First-principles data

We ran DFT (PBEsol) on W$_{60}$Si$_{15}$C$_{25}$ as a non-crystalline solid (melt-quenched) (remark: a learned potential made the glass) and found that its shortest distance from Si to the nearest Si is 2.31 Å, its shortest distance from Si to the nearest C is 1.92 Å, its shortest distance from Si to the nearest W is 2.36 Å, its shortest distance from C to the nearest C is 2.49 Å, its shortest distance from C to the nearest W is 1.98 Å and its shortest distance from W to the nearest W is 2.53 Å.